compound & space group & case & theory & remark & result & experimental value \\
\hline
tetragonal NaSb$_{2}$NbO$_{6}$ & P4mm, no. 99 & under 2 GPa pressure & r2SCAN+rVV10 & - & directional harmonic mean hole mass ⟨1/m$_{h}$*⟩⁻¹ 1.047 m_0 & - \\
rhombohedral Ti$_{2}$Si$_{3}$C$_{5}$ & R3m, no. 160 & under biaxial strain of -1.2% in the (0001) plane & rSCAN & doubtful & directional harmonic mean hole mass ⟨1/m$_{h}$*⟩⁻¹ 0.732 m_0 & - \\
monoclinic Ga$_{3}$P$_{2}$N & Cc, no. 9 & uniaxial strain ε = +3% along [100] & GGA-PBEsol & - & directional harmonic mean hole mass ⟨1/m$_{h}$*⟩⁻¹ 0.231 m_0; strain energy per atom 7.559 meV/atom; uniaxial stress (+ tensile, − compressive) 4.888 GPa & - \\
trigonal Cu$_{2}$GaAlO$_{4}$ & P-3m1, no. 164 & - & DFT-LDA & doubtful & directional harmonic mean hole mass ⟨1/m$_{h}$*⟩⁻¹ 2.137 m_0 & - \\
orthorhombic Sn$_{2}$HfTiO$_{6}$ & Amm2, no. 38 & uniaxial strain ε = -2.4% along [001] & GGA-PBEsol & - & directional harmonic mean hole mass ⟨1/m$_{h}$*⟩⁻¹ 0.462 m_0; strain energy per atom 3.247 meV/atom; uniaxial stress (+ tensile, − compressive) -3.069 GPa & - \\
Pb2HfSnO6 & I4mm & - & AM05 & doubtful & directional harmonic mean hole mass ⟨1/m$_{h}$*⟩⁻¹ 0.655 m_0 & - \\
trigonal PbCdSSe & P3m1, no. 156 & - & PBE+U & - & directional harmonic mean hole mass ⟨1/m$_{h}$*⟩⁻¹ 0.672 m_0 & - \\
rhombohedral MgZnSn$_{2}$O$_{6}$ & R3, no. 146 & under biaxial strain of +2.4% in the (0001) plane & GGA-PBEsol & - & directional harmonic mean hole mass ⟨1/m$_{h}$*⟩⁻¹ 1.952 m_0; mean in-plane normal stress in the tension-positive convention 7.934 GPa & - \\
Cs2LaYZn2Te6 & C2/m & - & GGA-PBE & - & directional harmonic mean hole mass ⟨1/m$_{h}$*⟩⁻¹ 0.423 m_0 & - \\
rhombohedral MgCdAlGa$_{3}$S$_{8}$ & R3m, no. 160 & - & DFT-LDA & - & directional harmonic mean hole mass ⟨1/m$_{h}$*⟩⁻¹ 0.782 m_0 & - \\
SnGeO4 & Pmn21 & - & vdW-DF-cx & - & directional harmonic mean hole mass ⟨1/m$_{h}$*⟩⁻¹ 1.995 m_0 & - \\
cubic cuprous selenide & Pn-3m, no. 224 & - & r2SCAN meta-GGA & doubtful & directional harmonic mean hole mass ⟨1/m$_{h}$*⟩⁻¹ 0.766 m_0 & Cu2Se (phase not stated): hole mass = 0.5 m_e (300 K, approximate) \\
ScInN2 & P3m1 & - & r2SCAN meta-GGA & - & directional harmonic mean hole mass ⟨1/m$_{h}$*⟩⁻¹ 0.428 m_0; ΔE relative to the P-3m1 configuration 7.516 meV/atom & - \\
triclinic ordered Hf$_{0.5}$Zr$_{0.5}$Cl$_{4}$ & P-1, no. 2 & under biaxial strain of -3.6% in the (100) plane & optB88-vdW & doubtful & directional harmonic mean hole mass ⟨1/m$_{h}$*⟩⁻¹ 1.574 m_0 & - \\
cubic perovskite strontium hafnium oxide & - & - & GGA-PBEsol & doubtful & directional harmonic mean hole mass ⟨1/m$_{h}$*⟩⁻¹ 1.243 m_0 & - \\
tetragonal Ba$_{2}$ZrTiO$_{6}$ & P4/mmm, no. 123 & - & GGA-PBE & doubtful & directional harmonic mean hole mass ⟨1/m$_{h}$*⟩⁻¹ 1.347 m_0 & - \\
monoclinic HfSnGeSi$_{3}$N$_{8}$ & Pm, no. 6 & under 4.5 GPa pressure & WC & doubtful & directional harmonic mean hole mass ⟨1/m$_{h}$*⟩⁻¹ 1.461 m_0 & - \\
orthorhombic YPb$_{2}$TaO$_{6}$ & Pmm2, no. 25 & - & mBJ & doubtful & directional harmonic mean hole mass ⟨1/m$_{h}$*⟩⁻¹ 0.826 m_0 & - \\
orthorhombic In$_{2}$Ga$_{2}$P$_{3}$As & Pmm2, no. 25 & uniaxial strain ε = -2% along [100] & GGA-PBEsol & - & directional harmonic mean hole mass ⟨1/m$_{h}$*⟩⁻¹ 0.116 m_0; strain energy per atom 3.176 meV/atom; uniaxial stress (+ tensile, − compressive) -2.154 GPa & - \\
HfGeO4 & P-4m2 & - & GGA-PBEsol & doubtful & directional harmonic mean hole mass ⟨1/m$_{h}$*⟩⁻¹ 1.548 m_0 & - \\
trigonal TiSiC$_{2}$ & P3m1, no. 156 & - & PW91 & doubtful & directional harmonic mean hole mass ⟨1/m$_{h}$*⟩⁻¹ 0.814 m_0 & - \\
monoclinic ordered Mg$_{0.375}$Cd$_{0.625}$O & Pm, no. 6 & - & mBJ & - & directional harmonic mean hole mass ⟨1/m$_{h}$*⟩⁻¹ 1.316 m_0 & - \\
trigonal ordered In$_{0.5}$Al$_{0.5}$N & P3m1, no. 156 & - & r2SCAN meta-GGA & - & directional harmonic mean hole mass ⟨1/m$_{h}$*⟩⁻¹ 0.583 m_0; Hill shear modulus 78.57 GPa; Hill-averaged Young's modulus 203.9 GPa; elastic modulus C$_{11}$ 274.4 GPa; elastic modulus C$_{12}$ 111.3 GPa & - \\
ScBSF4 & F-43m & - & GGA-PBEsol & - & directional harmonic mean hole mass ⟨1/m$_{h}$*⟩⁻¹ 1.515 m_0 & - \\
Sb$_{2}$OTe$_{2}$ & - & atomically thin sheet, in-plane ε$_{xx}$ = ε$_{yy}$ = -0.75% & GGA-PBE & - & directional harmonic mean hole mass ⟨1/m$_{h}$*⟩⁻¹ 0.463 m_0; strain energy per atom 0.830 meV/atom; average in-plane stress σ$_{2D}$ (+ tensile, − compressive) -0.336 N/m & - \\
monoclinic In$_{2}$GeSiO$_{7}$ & Cm, no. 8 & under biaxial strain of +2% in the (010) plane, other dimensions fixed & GGA-PBEsol & doubtful & directional harmonic mean hole mass ⟨1/m$_{h}$*⟩⁻¹ 1.624 m_0 & - \\
tetragonal BaSrHf₂O₆ & P4/mmm & - & MS2 & doubtful & directional harmonic mean hole mass ⟨1/m$_{h}$*⟩⁻¹ 1.212 m_0 & - \\
Ga5InP6 & P3m1 & - & GGA-PBEsol & - & directional harmonic mean hole mass ⟨1/m$_{h}$*⟩⁻¹ 0.276 m_0 & - \\
rhombohedral CdPO$_{3}$ & R3, no. 146 & +2.4% axial strain along [0001] at fixed cross-section & DFT-LDA & doubtful & directional harmonic mean hole mass ⟨1/m$_{h}$*⟩⁻¹ 5.138 m_0 & - \\
monoclinic MgCdZnO$_{3}$ & Cm, no. 8 & - & GGA-PBEsol & doubtful & directional harmonic mean hole mass ⟨1/m$_{h}$*⟩⁻¹ 0.522 m_0 & - \\
hexagonal phosphorus(V) fluoride & P6$_{3}$/mmc, no. 194 & - & r2SCAN+D3(BJ) & doubtful & directional harmonic mean hole mass ⟨1/m$_{h}$*⟩⁻¹ 7.989 m_0 & - \\
rhombohedral ordered Ge$_{0.2}$Si$_{0.8}$ & R3m, no. 160 & under biaxial strain of +2% in the (10-10) plane & GGA-PBEsol & doubtful: the gap is so narrow that the bands may be inverted & directional harmonic mean hole mass ⟨1/m$_{h}$*⟩⁻¹ 0.170 m_0 & - \\